[r2SCAN meta-GGA] Co5RhGa6 (space group Cmmm, orthorhombic): mean Bader charge (Co) = -0.29 e, mean Bader charge (Rh) = -0.86 e, mean Bader charge (Ga) = 0.38 e